First-principles data

compound  case  method  remark  ⁷⁵As isotropic hfcc [MHz]  ⁷⁵As anisotropic hyperfine constant b (A∥ = a + 2b) [MHz]
gallium arsenide  phosphorus substituting for gallium (P_Ga), charge +1, spin 1/2, about C3v symmetry, nucleus: As with 4 Ga at 2.45 Å, 7.99 Å from the atom with the most spin, mean of 6 alike  DD-PBE0 on HSE06 geometries  rough, as it's sensitive to the k-mesh; the isotropic part lacks core polarization  22.5  0.52